DFT results

| Formula | Space group | Method | μ_0M_s [T] | Spin polarisation P(EF) [%] |
|---|---|---|---|---|
| orthorhombic Ni2FeP | Pnma, orthorhombic | r2SCAN meta-GGA | 0.81 | -7 |